Simulation summary

When Sr on Ga's site in β-Ga2O3 [C2/m] (octahedral Ga site, charge -1, no free-carrier scattering, averaged over directions) is calculated with r²SCAN + T-matrix and Boltzmann transport (remark: this method missed its lab check on dopants that give free carriers; the defect's scattering is probably a little low), the phonon thermal conductivity at 300 K and a defect density of 1 × 10¹⁷ cm⁻³ is 18.7 W/m·K, the kL (300 K, defect conc. 1e18 cm⁻³) is 18.6 W/m·K, the lattice thermal conductivity κl (300 K, 1e19 defects/cm³) is 17.8 W/m·K, the phonon thermal conductivity at 300 K and a defect density of 1 × 10²⁰ cm⁻³ is 14.0 W/m·K and the lattice thermal conductivity at 300 K for a defect concentration of 1 × 10²¹ cm⁻³ is 7.32 W/m·K. When an extra Cl atom in amorphous Ti42C17N41 (mean over cells, without zero-point energy) is calculated with r2SCAN meta-GGA (remark: not checked against measurements; a site's energy may be too low, if the glass itself settled; a most stable site has a host atom moved to another place, and a lower one may have been missed; a learned potential made the glass), the energy of solution per solute atom at the most favorable site with respect to gas-phase Cl2 is -1.71 eV. We ran r²SCAN+rVV10 on the band of the wag of BH2 bonded to B and N (the lower in wavenumber of 2 such; 2 modes per cell) at the reacting site after the step N-H* + B2H6 → N-B2H5* + H2 on β-Si3N4(0001) (NH2: 6.0 nm⁻², NH: 6.0 nm⁻²) (computational cell 1.5 nm² in area) (remark: such values missed their lab check in r2SCAN+rVV10; the product may have lower forms) and found that its lowest harmonic frequency in the band is 971 1/cm and its ν̃_harm of the band's highest-wavenumber component is 1000 1/cm. When the gas-phase adduct of ScBr3 with CH3CH2OH preceding protonolysis to Sc(CH3CH2O)Br2 and HBr (spin singlet) is calculated with r²SCAN-D4//ωB97X-D3(BJ) (remark: not checked against measurements), the enthalpy change from the free reactants at 298 K is -144.7 kJ mol⁻¹. We ran r²SCAN+rVV10 on rev-vdW-DF2 geometries on an ordered monolayer of the phosphonic acid C10H6F17O3P (R-PO(OH)2 → RPO3* + H2, R = 1H,1H,2H,2H-perfluorodecyl) on Al(111) (clean surface) (remark: not checked against measurements; a thicker slab binds a little more weakly; a small difference, which magnifies errors) and found that its energy change per molecule added on taking the packing density from 2.42 to 2.90 per nm² (negative if energy is released) is -4.5 eV and its energy change per molecule added on taking the packing density from 2.90 to 3.63 per nm² (negative if energy is released) is -4.3 eV. We ran HISS + transition-state theory with a kT/h prefactor on a C dangling bond (backed by three Si, a C adatom over a second-layer C) near the interface of SiO2 on the polar faces of 4H-SiC (model 2) (0.5 Å into the amorphous SiO2 from interface 1, the Si face, (0001), of 4H-SiC against SiO2, total charge 0, reaction: C• + H2 → C-H + H) (remark: one path at one site in one model; the released atom ends up bonded, not free; the same calculation in HSE06 missed its lab check) and found that its lg(kf/s⁻¹), ZPE-corrected, at 125 °C is 10.2, its lg(kf/s⁻¹), ZPE-corrected, at 400 °C is 11.5, its log10 k_−1 (k_−1 in s⁻¹, reverse step, ZPE-corrected) at 125 °C is -26.1 and its log10 k_−1 (k_−1 in s⁻¹, reverse step, ZPE-corrected) at 400 °C is -9.9. We ran rev-vdW-DF2 on the elementary step N2O(ad) → NO(ad) + N(ad) on acac-modified Rh(111) (ligand density 1.9 nm⁻²) (1.57 nm² cell, acac: acetylacetonate) (remark: this method missed its lab check on clean surfaces' barriers) and found that its intrinsic activation energy of the surface step, from the adsorbed reactant is 0.26 eV, its reverse activation energy relative to the separately adsorbed products is 2.20 eV and its apparent activation barrier, referenced to the gas-phase reactant is -0.38 eV. When Ru-doped 2H-WSe2 (P63/mmc) with 4.17% of W sites substituted (6.7×10²⁰ cm⁻³) (bulk layered crystal, periodic neutral dopants, undoped r2SCAN+rVV10 lattice, site symmetry mm2, no SOC) is calculated with HSE06 on r²SCAN+rVV10 geometries (remark: not checked against measurements), the calculated Eg (undoped host) is 1.497 eV. When a Zn atom (bonded to 4 O; 2.52 Å from the defect) at interstitial H (charge -1; as a hydroxyl; nearest metals Ga at 2.4 Å, Zn at 2.5 Å, Zn at 2.5 Å, Zn at 2.7 Å and Zn at 2.7 Å) in amorphous Ga-Zn oxide (Ga:Zn = 1:2) is calculated with HSE06 on r²SCAN geometries (remark: such values missed their lab check; a learned potential made the glass; metals trap two of the electrons, and in HSE06 such forms are almost never as stable as charge +1; includes a lasting rearrangement of the glass; the sign means little, as η is near 1), the ⁶⁷Zn quadrupole coupling constant (C_Q) is -24.9 MHz. When O_C in C [Fd-3m] (N↑ − N↓ equivalent to 0 μB at q = 0 and 1 μB at q = -1) is calculated with HISS (remark: the spin is unsure; may be a broken-symmetry spin state; this method missed its lab check), the charge-state transition level (0/1−) referenced to the VBM is 4.69 eV and the charge-state transition level (0/1−) under the CBM is 1.33 eV. In experiments on C60 (Fm-3m), the defect level below the conduction band is 0.3 eV (film, for O, acceptor-like recombination centre). When a La_Zr-F_O pair in monoclinic ZrO2 (charge +1, spin 1/2, on the O site with 3 Zr at a mean 2.09 Å, about C1 symmetry, nucleus: La with 6 O at 2.29 to 2.44 Å and 1 F at 2.32 Å, part of the defect, 2.36 Å from the atom with the most spin) is calculated with PBEsol on HSE06 geometries (remark: a lower, rearranged state exists; the isotropic part lacks core polarization), the isotropic hyperfine constant a_iso of ¹³⁹La is 85.1 MHz and the ¹³⁹La dipolar hyperfine term A_dip (A∥ = A_iso + 2A_dip) is 45.4 MHz. When the decomposition of surface-bound CH3CH2OH to surface-bound CH2CH2OH and H on Mo(110) with 1.7 coadsorbed C6H6 per nm² (slab area 1.75 × 10⁻¹⁴ cm² per cell) is calculated with rev-vdW-DF2 (remark: this method missed its lab check on clean surfaces' barriers), the intrinsic activation energy of the surface step, from the adsorbed reactant is 0.68 eV and the reverse activation energy relative to the separately adsorbed products is 1.20 eV. When gaseous SiF3(acac) (name: (acetylacetonato)trifluorosilane) is calculated with binary-encounter-Bethe (BEB) theory on G0W0 levels//ωB97X-D3(BJ) (remark: this method missed its lab check), the maximum total electron ionization cross section σ_max is 19.9 Å². We ran r²SCAN+rVV10 on wurtzite GaN with Sr on 8.33% of the cation sites and Zr on 8.33% of the cation sites (stress-free, one quasi-random Ga40Sr4Zr4N48 cell) (remark: not checked against measurements) and found that its low-frequency dielectric constant for E ⊥ c, clamped cell is 11.02 and its κ33 (static, fixed strain) is 12.87. We ran r²SCAN+rVV10 on MoO2Cl2 adsorbed on fluorinated MgO(111), with 13.1 bridging F per nm² (coverage 1.09 per nm², intact) and found that its distortion energy of the surface on adsorption is 0.01 eV, its energy cost of distorting the adsorbate from its free geometry to its adsorbed geometry is 0.00 eV, its interaction energy of the strained adsorbate and surface in the distortion/interaction analysis is -0.38 eV, its Ec^nl contribution to E_ads is -0.26 eV, its ΔZPE of adsorption is 0.01 eV and its maximum harmonic frequency of the adsorbate is 1034 1/cm. We ran r²SCAN+rVV10//rev-vdW-DF2 on the reaction of one HfI4, one SiCl4 and 4 H2, all in the gas phase, to give one solid HfSi plus 4 gaseous HCl and 4 gaseous HI (remark: this method missed its lab check, putting depositions too far uphill) and found that its ΔEel for the reaction is 6.69 eV, its ΔG_rxn (200 °C, each gas at 1 bar) is 5.12 eV, its ΔG_rxn (300 °C, each gas at 1 bar) is 4.81 eV and its ΔG_rxn (400 °C, each gas at 1 bar) is 4.51 eV.